Relaxed structures from a DFT study of a neutral S atom on As's site in clean InAs(110)

They can include metastable forms and reference structures, such as a clean host or a free molecule. Learned potentials proposed many of the starting structures, and made any amorphous part.

A slab (As53H12In54S, net moment 1 μB), relaxed in r2SCAN+rVV10 with the first 24 atoms held:
120
Lattice="12.9031 0 0 0 12.1652 0 0 0 32.5" pbc="T T F"
H 0 1.01 6
H 4.301 1.01 6
H 8.602 1.01 6
H 0 7.093 6
H 4.301 7.093 6
H 8.602 7.093 6
H 2.151 3.679 6.18
H 6.452 3.679 6.18
H 10.753 3.679 6.18
H 2.151 9.761 6.18
H 6.452 9.761 6.18
H 10.753 9.761 6.18
In 0 0 7.429
In 4.301 0 7.429
In 8.602 0 7.429
As 2.151 4.562 7.429
As 6.452 4.562 7.429
As 10.753 4.562 7.429
In 0 6.083 7.429
In 4.301 6.083 7.429
In 8.602 6.083 7.429
As 2.151 10.645 7.429
As 6.452 10.645 7.429
As 10.753 10.645 7.429
In 2.151 2.936 9.518
In 6.452 2.938 9.521
In 10.753 2.938 9.521
In 2.151 9.021 9.521
In 6.452 9.02 9.52
In 10.752 9.02 9.52
As 0 1.416 9.617
As 4.302 1.416 9.617
As 8.602 1.417 9.616
As 0 7.5 9.615
As 4.301 7.5 9.615
As 8.602 7.498 9.617
As 2.151 4.446 11.688
As 6.451 4.445 11.694
As 10.753 4.446 11.694
In 0 5.965 11.744
In 4.301 5.965 11.745
In 8.602 5.965 11.749
As 2.151 10.529 11.694
As 6.453 10.528 11.694
As 10.752 10.527 11.693
In -0.001 12.046 11.746
In 4.302 12.047 11.748
In 8.602 12.048 11.746
In 2.151 2.931 13.847
As -0.001 1.413 13.88
As 4.302 1.412 13.882
As 8.602 1.415 13.879
In 6.451 2.934 13.858
In 10.752 2.934 13.857
As 0.001 7.496 13.877
As 4.302 7.495 13.878
As 8.601 7.493 13.885
In 2.152 9.016 13.856
In 6.452 9.015 13.857
In 10.751 9.014 13.856
As 2.152 4.447 16.005
As 6.451 4.444 16.023
As 10.752 4.446 16.022
In 0 5.966 16.013
In 4.303 5.97 16.021
In 8.6 5.967 16.028
As 2.151 10.529 16.019
As 6.454 10.527 16.02
As 10.751 10.528 16.017
In 4.303 12.047 16.022
In 12.901 12.047 16.018
In 8.602 12.051 16.017
As 0.001 7.51 18.144
As 4.304 1.413 18.163
As 8.604 1.412 18.159
As 12.901 1.41 18.16
In 2.15 2.93 18.161
In 6.454 2.936 18.192
In 10.752 2.936 18.189
As 4.302 7.495 18.162
As 8.598 7.499 18.168
In 2.162 9.024 18.189
In 6.445 9.024 18.193
In 10.746 9.022 18.186
As 2.154 4.46 20.304
In 4.317 5.984 20.316
In 8.601 5.975 20.306
In 12.893 5.973 20.263
In 8.6 12.05 20.293
In 12.898 12.038 20.289
In 4.307 12.056 20.302
As 6.454 4.438 20.356
As 10.75 4.432 20.362
As 2.155 10.519 20.362
As 6.453 10.511 20.369
As 10.747 10.505 20.363
As 8.56 1.435 22.441
In 2.153 2.914 22.439
As 0.03 7.541 22.41
As 4.318 1.438 22.471
As 12.893 1.414 22.452
As 4.31 7.442 22.496
As 8.594 7.487 22.482
In 10.729 2.923 22.564
In 6.429 3.03 22.611
In 2.227 9.033 22.577
In 6.42 9.013 22.583
In 10.741 9.023 22.586
In 12.798 5.545 24.044
In 0.009 11.596 24.149
In 8.598 11.623 24.138
In 8.578 5.504 24.193
In 4.305 11.617 24.169
S 2.094 4.423 24.459
In 4.354 5.897 24.696
As 10.764 4.212 24.899
As 2.158 10.325 24.895
As 6.457 10.334 24.89
As 10.748 10.339 24.888
As 6.451 4.215 24.953

A slab (As53H12In54S, net moment 1 μB), relaxed in r2SCAN+rVV10 with the first 24 atoms held:
120
Lattice="12.9031 0 0 0 12.1652 0 0 0 32.5" pbc="T T F"
H 0 1.01 6
H 4.301 1.01 6
H 8.602 1.01 6
H 0 7.093 6
H 4.301 7.093 6
H 8.602 7.093 6
H 2.151 3.679 6.18
H 6.452 3.679 6.18
H 10.753 3.679 6.18
H 2.151 9.761 6.18
H 6.452 9.761 6.18
H 10.753 9.761 6.18
In 0 0 7.429
In 4.301 0 7.429
In 8.602 0 7.429
As 2.151 4.562 7.429
As 6.452 4.562 7.429
As 10.753 4.562 7.429
In 0 6.083 7.429
In 4.301 6.083 7.429
In 8.602 6.083 7.429
As 2.151 10.645 7.429
As 6.452 10.645 7.429
As 10.753 10.645 7.429
In 2.15 2.938 9.521
In 6.452 2.938 9.521
In 10.753 2.937 9.52
In 2.151 9.019 9.518
In 6.452 9.019 9.518
In 10.753 9.02 9.52
As 0 1.416 9.617
As 4.301 1.417 9.616
As 8.602 1.416 9.617
As 0 7.499 9.616
As 4.301 7.498 9.616
As 8.602 7.499 9.616
As 2.15 4.445 11.695
As 6.452 4.445 11.695
As 10.753 4.445 11.694
In -0.001 5.965 11.746
In 4.301 5.963 11.745
In 8.603 5.965 11.746
As 2.15 10.528 11.689
As 6.452 10.528 11.689
As 10.753 10.528 11.693
In 0 12.047 11.748
In 4.301 12.047 11.746
In 8.602 12.047 11.748
In 2.149 9.013 13.849
In 6.453 9.013 13.849
As 0 1.412 13.882
As 4.301 1.413 13.879
As 8.602 1.412 13.882
In 2.15 2.932 13.858
In 6.452 2.932 13.858
In 10.753 2.932 13.857
As 4.301 7.494 13.878
As 8.605 7.494 13.881
As 12.901 7.494 13.881
In 10.753 9.02 13.859
As 2.149 4.443 16.022
As 6.454 4.443 16.022
As 10.753 4.434 16.026
In 4.301 5.961 16.014
In 8.607 5.962 16.017
In 12.899 5.962 16.018
As 2.149 10.532 16.006
As 6.453 10.532 16.006
As 10.753 10.535 16.021
In 0.001 12.057 16.028
In 4.301 12.051 16.02
In 8.601 12.057 16.028
As 4.301 7.505 18.145
As 0.009 1.413 18.174
As 4.301 1.426 18.154
As 8.593 1.413 18.175
In 10.753 2.928 18.201
In 2.153 2.951 18.204
In 6.449 2.951 18.204
As 8.609 7.492 18.155
As 12.897 7.492 18.155
In 2.142 9.013 18.161
In 6.46 9.013 18.161
In 10.753 9.024 18.186
In 4.301 5.941 20.245
In 8.62 5.959 20.287
In 12.886 5.959 20.287
As 2.165 10.517 20.321
As 6.437 10.517 20.321
In 0 12.055 20.317
In 4.301 12.078 20.295
In 8.602 12.055 20.317
As 2.146 4.441 20.384
As 6.457 4.441 20.384
As 10.753 4.404 20.378
As 10.753 10.515 20.357
S 4.301 7.507 22.314
As 0.01 7.481 22.447
As 8.592 7.481 22.447
As 0.039 1.436 22.466
As 4.301 1.442 22.458
As 8.563 1.436 22.466
In 2.165 9.015 22.503
In 6.437 9.015 22.503
In 10.753 2.915 22.614
In 10.753 9.022 22.569
In 2.186 3.018 22.652
In 6.416 3.019 22.653
In 0.011 11.58 24.118
In 4.301 11.596 24.114
In 8.592 11.58 24.117
In 0.013 5.515 24.186
In 8.59 5.515 24.186
In 4.302 6.002 24.628
As 2.178 10.257 24.83
As 6.425 10.257 24.83
As 2.195 4.342 24.904
As 6.408 4.342 24.904
As 10.753 4.256 24.898
As 10.753 10.322 24.88

A slab (As53H12In54S, net moment 0.8 μB), relaxed in r2SCAN+rVV10 with the first 24 atoms held:
120
Lattice="12.9031 0 0 0 12.1652 0 0 0 32.5" pbc="T T F"
H 0 1.01 6
H 4.301 1.01 6
H 8.602 1.01 6
H 0 7.093 6
H 4.301 7.093 6
H 8.602 7.093 6
H 2.151 3.679 6.18
H 6.452 3.679 6.18
H 10.753 3.679 6.18
H 2.151 9.761 6.18
H 6.452 9.761 6.18
H 10.753 9.761 6.18
In 0 0 7.429
In 4.301 0 7.429
In 8.602 0 7.429
As 2.151 4.562 7.429
As 6.452 4.562 7.429
As 10.753 4.562 7.429
In 0 6.083 7.429
In 4.301 6.083 7.429
In 8.602 6.083 7.429
As 2.151 10.645 7.429
As 6.452 10.645 7.429
As 10.753 10.645 7.429
In 2.151 2.938 9.523
In 6.452 2.937 9.52
In 10.752 2.937 9.52
In 2.151 9.019 9.52
In 6.451 9.02 9.521
In 10.753 9.02 9.521
As 0 1.416 9.618
As 4.301 1.416 9.618
As 8.602 1.416 9.616
As 0 7.499 9.617
As 4.301 7.499 9.617
As 8.602 7.499 9.617
As 2.151 4.442 11.702
As 6.452 4.445 11.694
As 10.752 4.445 11.694
In 0.001 5.962 11.745
In 4.3 5.962 11.745
In 8.602 5.966 11.747
As 2.151 10.528 11.696
As 6.452 10.526 11.696
As 10.753 10.526 11.696
In 0 12.046 11.746
In 4.301 12.046 11.747
In 8.602 12.046 11.745
As -0.001 1.411 13.885
As 4.302 1.411 13.885
As 8.602 1.403 13.886
In 2.151 2.928 13.866
In 6.456 2.927 13.851
In 10.748 2.927 13.851
As 0.002 7.495 13.88
As 4.3 7.495 13.88
As 8.602 7.497 13.883
In 2.151 9.017 13.859
In 6.45 9.018 13.862
In 10.755 9.018 13.862
As 6.455 4.44 16.018
As 10.75 4.44 16.018
As 2.151 4.455 16.038
In 4.311 5.964 16.012
In 8.602 5.965 16.017
In 12.893 5.964 16.012
As 2.151 10.528 16.029
As 6.444 10.518 16.037
As 10.761 10.518 16.037
In 8.602 12.033 16.025
In 0.001 12.051 16.024
In 4.3 12.051 16.024
As 4.311 1.42 18.179
As 8.602 1.403 18.166
As 12.894 1.42 18.179
In 2.151 2.912 18.169
In 6.467 2.938 18.186
In 10.737 2.938 18.186
As 0.018 7.475 18.167
As 4.283 7.475 18.167
As 8.602 7.486 18.164
In 2.15 9.022 18.195
In 6.447 9.002 18.203
In 10.758 9.002 18.203
S 2.151 4.411 20.344
In 4.318 5.966 20.308
In 8.602 5.97 20.3
In 12.887 5.966 20.308
In 4.308 12.028 20.289
In 8.602 12.047 20.306
In 12.897 12.028 20.289
As 6.448 4.413 20.374
As 10.757 4.413 20.374
As 2.151 10.508 20.372
As 6.457 10.502 20.372
As 10.747 10.502 20.372
As 4.315 1.433 22.426
As 12.89 1.433 22.426
As 8.602 1.41 22.474
As 0.014 7.503 22.462
As 4.288 7.503 22.462
As 8.602 7.512 22.461
In 2.151 2.915 22.594
In 6.469 2.954 22.607
In 10.735 2.954 22.607
In 6.451 9.044 22.604
In 10.753 9.044 22.604
In 2.151 9.05 22.61
In 4.319 5.533 24.162
In 8.602 5.549 24.172
In 12.885 5.533 24.162
In 0.003 11.639 24.161
In 4.298 11.639 24.161
In 8.602 11.651 24.239
As 2.151 4.255 24.859
As 6.46 4.254 24.919
As 10.745 4.254 24.919
As 2.151 10.364 24.913
As 6.44 10.352 24.913
As 10.764 10.352 24.913

A slab (As53H12In54S, net moment 0.7 μB), relaxed in r2SCAN+rVV10 with the first 24 atoms held:
120
Lattice="12.9031 0 0 0 12.1652 0 0 0 32.5" pbc="T T F"
H 0 1.01 6
H 4.301 1.01 6
H 8.602 1.01 6
H 0 7.093 6
H 4.301 7.093 6
H 8.602 7.093 6
H 2.151 3.679 6.18
H 6.452 3.679 6.18
H 10.753 3.679 6.18
H 2.151 9.761 6.18
H 6.452 9.761 6.18
H 10.753 9.761 6.18
In 0 0 7.429
In 4.301 0 7.429
In 8.602 0 7.429
As 2.151 4.562 7.429
As 6.452 4.562 7.429
As 10.753 4.562 7.429
In 0 6.083 7.429
In 4.301 6.083 7.429
In 8.602 6.083 7.429
As 2.151 10.645 7.429
As 6.452 10.645 7.429
As 10.753 10.645 7.429
In 2.151 2.938 9.523
In 6.452 2.937 9.52
In 10.752 2.937 9.52
In 2.15 9.019 9.52
In 6.451 9.02 9.521
In 10.753 9.02 9.521
As 0 1.416 9.618
As 4.301 1.416 9.618
As 8.602 1.416 9.617
As 0 7.499 9.617
As 4.301 7.499 9.617
As 8.602 7.499 9.617
As 2.151 4.443 11.702
As 6.452 4.445 11.694
As 10.752 4.445 11.695
In 0.001 5.962 11.745
In 4.3 5.963 11.745
In 8.602 5.966 11.747
As 2.151 10.527 11.696
As 6.452 10.527 11.697
As 10.753 10.527 11.697
In 0 12.046 11.747
In 4.301 12.046 11.747
In 8.602 12.046 11.746
As -0.001 1.411 13.885
As 4.302 1.411 13.885
As 8.602 1.403 13.887
In 2.151 2.928 13.865
In 6.455 2.927 13.852
In 10.748 2.926 13.852
As 0.001 7.495 13.88
As 4.3 7.495 13.881
As 8.602 7.497 13.884
In 2.15 9.016 13.859
In 6.45 9.018 13.862
In 10.754 9.018 13.862
As 6.455 4.438 16.021
As 10.749 4.438 16.021
As 2.15 4.455 16.038
In 4.312 5.963 16.012
In 8.602 5.964 16.018
In 12.892 5.963 16.011
As 2.151 10.528 16.028
As 6.443 10.519 16.038
As 10.761 10.52 16.037
In 8.602 12.033 16.026
In 0.002 12.052 16.025
In 4.299 12.052 16.025
As 4.308 1.42 18.182
As 8.602 1.402 18.168
As 12.896 1.421 18.181
In 2.151 2.917 18.172
In 6.465 2.937 18.188
In 10.739 2.937 18.188
As 0.017 7.477 18.166
As 4.282 7.476 18.166
As 8.602 7.485 18.167
In 2.15 9.024 18.194
In 6.448 9.001 18.202
In 10.756 9.003 18.201
In 4.322 5.968 20.305
In 8.603 5.968 20.303
In 12.884 5.969 20.305
In 4.307 12.028 20.292
In 8.601 12.047 20.307
In 12.897 12.028 20.291
S 2.152 4.419 20.351
As 6.447 4.411 20.377
As 10.758 4.411 20.378
As 2.15 10.507 20.373
As 6.456 10.5 20.373
As 10.747 10.501 20.372
As 4.313 1.434 22.43
As 12.892 1.435 22.428
As 8.603 1.412 22.476
As 0.017 7.501 22.464
As 4.285 7.5 22.464
As 8.603 7.508 22.464
In 2.151 2.922 22.596
In 6.466 2.953 22.613
In 10.739 2.955 22.614
In 6.448 9.037 22.601
In 10.756 9.039 22.6
In 2.151 9.052 22.61
In 4.319 5.536 24.171
In 8.602 5.547 24.176
In 12.883 5.541 24.173
In 0.006 11.644 24.165
In 4.298 11.642 24.167
In 8.602 11.634 24.217
As 2.148 4.259 24.862
As 6.458 4.255 24.926
As 10.746 4.256 24.924
As 6.439 10.346 24.911
As 10.768 10.349 24.909
As 2.151 10.362 24.915

A slab (As53H12In54S, net moment 1 μB), relaxed in r2SCAN+rVV10 with the first 24 atoms held:
120
Lattice="12.9031 0 0 0 12.1652 0 0 0 32.5" pbc="T T F"
H 0 1.01 6
H 4.301 1.01 6
H 8.602 1.01 6
H 0 7.093 6
H 4.301 7.093 6
H 8.602 7.093 6
H 2.151 3.679 6.18
H 6.452 3.679 6.18
H 10.753 3.679 6.18
H 2.151 9.761 6.18
H 6.452 9.761 6.18
H 10.753 9.761 6.18
In 0 0 7.429
In 4.301 0 7.429
In 8.602 0 7.429
As 2.151 4.562 7.429
As 6.452 4.562 7.429
As 10.753 4.562 7.429
In 0 6.083 7.429
In 4.301 6.083 7.429
In 8.602 6.083 7.429
As 2.151 10.645 7.429
As 6.452 10.645 7.429
As 10.753 10.645 7.429
In 2.15 2.939 9.525
In 6.453 2.938 9.52
In 10.752 2.939 9.521
In 2.15 9.019 9.519
In 6.451 9.02 9.52
In 10.753 9.019 9.52
As -0.001 1.418 9.616
As 4.301 1.418 9.616
As 8.603 1.417 9.616
As 0.001 7.497 9.617
As 4.301 7.499 9.614
As 8.602 7.499 9.616
As 2.151 4.444 11.705
As 6.454 4.445 11.694
As 10.749 4.448 11.694
In -0.001 5.963 11.747
In 4.303 5.963 11.742
As 2.149 10.528 11.691
As 6.451 10.529 11.692
As 10.754 10.526 11.693
In 0 12.047 11.744
In 4.3 12.046 11.744
In 8.603 12.045 11.743
In 8.6 5.971 11.75
As 4.303 1.411 13.879
As 8.604 1.399 13.883
As 12.9 1.412 13.879
In 2.15 2.925 13.866
In 6.458 2.925 13.853
In 10.747 2.929 13.852
As 0.001 7.497 13.879
As 4.301 7.498 13.871
As 8.601 7.504 13.884
In 2.151 9.019 13.856
In 6.447 9.024 13.86
In 10.755 9.022 13.861
As 6.455 4.435 16.014
As 10.745 4.44 16.015
As 2.153 4.458 16.029
In 4.316 5.967 16.005
In 8.597 5.967 16.017
In 12.892 5.96 16.009
As 2.148 10.532 16.02
As 6.441 10.528 16.031
As 10.765 10.522 16.034
In 8.604 12.036 16.026
In 0.005 12.062 16.026
In 4.293 12.061 16.027
As 4.304 1.433 18.176
As 8.603 1.401 18.162
As 12.896 1.427 18.178
In 2.147 2.929 18.172
In 6.467 2.943 18.194
In 10.737 2.942 18.188
As 0.024 7.476 18.154
As 4.285 7.472 18.15
As 8.597 7.484 18.16
In 2.161 9.024 18.188
In 6.441 9.004 18.194
In 10.755 8.993 18.193
S 2.147 4.45 20.319
In 4.331 5.998 20.329
In 8.596 5.973 20.312
In 12.868 5.98 20.304
In 4.305 12.034 20.287
In 8.604 12.035 20.299
In 12.895 12.021 20.286
As 6.442 4.415 20.371
As 10.753 4.409 20.373
As 2.152 10.505 20.357
As 6.451 10.499 20.354
As 10.75 10.486 20.351
As 0.014 1.45 22.391
As 8.575 1.424 22.434
As 4.313 1.461 22.4
As 4.276 7.412 22.523
As 0.035 7.475 22.469
As 8.587 7.489 22.474
In 10.737 2.924 22.612
In 2.172 2.971 22.629
In 6.443 3.01 22.65
In 2.195 9.014 22.58
In 6.395 8.987 22.563
In 10.76 8.993 22.568
In 0.012 11.635 24.101
In 4.291 11.645 24.115
In 8.598 11.592 24.112
In 0.002 5.484 24.176
In 8.578 5.503 24.188
In 4.324 5.825 24.684
As 6.429 10.337 24.85
As 10.744 4.238 24.905
As 2.164 4.256 24.879
As 10.773 10.339 24.851
As 2.152 10.356 24.867
As 6.456 4.238 24.956

A slab (As53H12In54S, net moment 0.9 μB), relaxed in r2SCAN+rVV10 with the first 24 atoms held:
120
Lattice="12.9031 0 0 0 12.1652 0 0 0 32.5" pbc="T T F"
H 0 1.01 6
H 4.301 1.01 6
H 8.602 1.01 6
H 0 7.093 6
H 4.301 7.093 6
H 8.602 7.093 6
H 2.151 3.679 6.18
H 6.452 3.679 6.18
H 10.753 3.679 6.18
H 2.151 9.761 6.18
H 6.452 9.761 6.18
H 10.753 9.761 6.18
In 0 0 7.429
In 4.301 0 7.429
In 8.602 0 7.429
As 2.151 4.562 7.429
As 6.452 4.562 7.429
As 10.753 4.562 7.429
In 0 6.083 7.429
In 4.301 6.083 7.429
In 8.602 6.083 7.429
As 2.151 10.645 7.429
As 6.452 10.645 7.429
As 10.753 10.645 7.429
In 2.151 2.937 9.52
In 6.451 2.937 9.52
In 10.753 2.936 9.519
In 2.151 9.019 9.519
In 6.451 9.019 9.519
In 10.753 9.021 9.521
As 0 1.415 9.618
As 4.301 1.415 9.618
As 8.602 1.415 9.618
As -0.001 7.499 9.617
As 4.301 7.498 9.621
As 8.603 7.499 9.617
As 2.151 4.443 11.698
As 6.451 4.443 11.698
As 10.753 4.436 11.698
In 8.605 5.958 11.741
In 12.9 5.958 11.741
As 2.15 10.529 11.692
As 6.452 10.529 11.693
As 10.753 10.53 11.696
In 4.301 12.047 11.747
In 4.301 5.96 11.752
In 0 12.051 11.752
In 8.602 12.051 11.752
In 2.139 9.01 13.846
In 6.462 9.01 13.847
As 0.007 1.407 13.896
As 4.301 1.413 13.884
As 8.595 1.407 13.896
In 2.153 2.937 13.865
In 6.449 2.937 13.865
In 10.752 2.921 13.862
As 4.301 7.505 13.893
As 8.606 7.487 13.878
As 12.898 7.487 13.878
In 10.752 9.015 13.855
As 2.147 4.447 16.049
As 6.454 4.447 16.048
As 10.753 4.431 16.033
In 4.301 5.95 16.003
In 8.61 5.961 16.015
In 12.894 5.961 16.014
As 2.166 10.512 16.019
As 6.436 10.513 16.019
As 10.752 10.511 16.03
In 0 12.034 16.032
In 8.602 12.034 16.032
In 4.301 12.055 16.022
S 4.301 7.501 18.149
As -0.001 1.4 18.172
As 4.301 1.41 18.167
As 8.603 1.4 18.172
In 2.146 2.922 18.205
In 6.457 2.921 18.205
In 10.753 2.928 18.205
As 0.012 7.477 18.166
As 8.59 7.477 18.166
In 2.132 9.033 18.195
In 6.47 9.033 18.195
In 10.752 9.011 18.203
In 4.301 5.959 20.291
In 8.61 5.963 20.309
In 12.896 5.963 20.308
In 0.001 12.035 20.304
In 8.6 12.037 20.307
In 4.301 12.059 20.304
As 2.149 4.437 20.359
As 6.454 4.436 20.358
As 10.753 4.423 20.375
As 2.168 10.498 20.377
As 6.434 10.499 20.377
As 10.752 10.502 20.373
As 4.302 7.511 22.431
As 0.012 1.425 22.459
As 4.301 1.435 22.459
As 8.593 1.424 22.459
As 8.606 7.503 22.462
As 12.9 7.503 22.462
In 10.754 2.945 22.603
In 2.156 2.973 22.609
In 6.447 2.971 22.606
In 2.147 9.028 22.61
In 6.456 9.027 22.609
In 10.753 9.036 22.606
In 8.605 5.533 24.172
In 12.902 5.533 24.169
In 4.304 5.59 24.208
In 4.301 11.627 24.166
In 8.604 11.618 24.169
In 12.9 11.618 24.169
As 2.163 4.275 24.913
As 6.444 4.275 24.915
As 10.754 4.254 24.915
As 2.155 10.34 24.91
As 6.447 10.34 24.91
As 10.753 10.332 24.919

A slab (As53H12In54S), relaxed in r2SCAN+rVV10 with the first 24 atoms held:
120
Lattice="12.9031 0 0 0 12.1652 0 0 0 32.5" pbc="T T F"
H 0 1.01 6
H 4.301 1.01 6
H 8.602 1.01 6
H 0 7.093 6
H 4.301 7.093 6
H 8.602 7.093 6
H 2.151 3.679 6.18
H 6.452 3.679 6.18
H 10.753 3.679 6.18
H 2.151 9.761 6.18
H 6.452 9.761 6.18
H 10.753 9.761 6.18
In 0 0 7.429
In 4.301 0 7.429
In 8.602 0 7.429
As 2.151 4.562 7.429
As 6.452 4.562 7.429
As 10.753 4.562 7.429
In 0 6.083 7.429
In 4.301 6.083 7.429
In 8.602 6.083 7.429
As 2.151 10.645 7.429
As 6.452 10.645 7.429
As 10.753 10.645 7.429
In 2.153 2.941 9.525
In 6.449 2.941 9.525
In 10.753 2.927 9.518
In 2.139 9.018 9.516
In 6.463 9.019 9.516
In 10.753 9.022 9.521
As 0.007 1.41 9.624
As 4.301 1.417 9.618
As 8.595 1.41 9.624
As 4.301 7.511 9.625
As 8.606 7.495 9.617
As 12.899 7.495 9.617
As 2.144 4.447 11.715
As 6.458 4.447 11.715
As 10.753 4.428 11.697
In 4.301 5.942 11.724
In 8.615 5.959 11.745
In 12.89 5.959 11.745
As 2.168 10.511 11.697
As 6.434 10.511 11.697
As 10.753 10.517 11.699
In 0.002 12.034 11.755
In 8.6 12.034 11.755
In 4.301 12.054 11.75
As 4.301 1.405 13.889
As 8.603 1.397 13.887
As 12.902 1.397 13.887
In 2.146 2.915 13.869
In 6.456 2.915 13.869
In 10.753 2.923 13.869
As 0.007 7.471 13.889
S 4.301 7.474 13.869
As 8.595 7.471 13.889
In 2.133 9.016 13.867
In 6.469 9.016 13.866
In 10.752 9.011 13.868
As 2.145 4.449 16.013
As 6.456 4.448 16.013
As 10.752 4.43 16.034
In 4.301 5.947 16.04
In 8.613 5.961 16.045
In 12.891 5.961 16.045
As 2.17 10.505 16.035
As 6.432 10.504 16.035
As 10.753 10.512 16.033
In 0.004 12.029 16.027
In 8.598 12.03 16.028
In 4.301 12.052 16.037
As 4.301 7.508 18.146
As 0.009 1.408 18.159
As 4.301 1.416 18.17
As 8.593 1.407 18.16
In 2.153 2.941 18.205
In 6.449 2.941 18.205
In 10.753 2.921 18.209
As 8.606 7.492 18.178
As 12.899 7.491 18.178
In 2.14 9.015 18.222
In 6.461 9.015 18.222
In 10.753 9.02 18.216
In 4.301 5.965 20.289
In 8.605 5.962 20.313
In 12.9 5.961 20.313
In 0.001 12.054 20.304
In 4.301 12.051 20.306
In 8.601 12.054 20.304
As 2.151 4.432 20.374
As 6.451 4.432 20.374
As 10.753 4.423 20.377
As 2.15 10.517 20.381
As 6.451 10.517 20.381
As 10.752 10.518 20.378
As 4.301 7.511 22.444
As 0.002 1.43 22.461
As 4.301 1.429 22.46
As 8.601 1.429 22.461
As -0.001 7.511 22.464
As 8.603 7.511 22.464
In 2.152 2.959 22.606
In 6.45 2.958 22.606
In 10.753 2.954 22.611
In 2.151 9.037 22.607
In 6.451 9.036 22.607
In 10.753 9.041 22.606
In 0 5.544 24.175
In 8.601 5.543 24.175
In 4.301 5.555 24.172
In 0.001 11.629 24.175
In 4.301 11.624 24.171
In 8.601 11.629 24.175
As 2.154 4.266 24.912
As 6.447 4.266 24.912
As 10.752 4.264 24.918
As 2.151 10.344 24.914
As 6.451 10.344 24.914
As 10.753 10.346 24.914
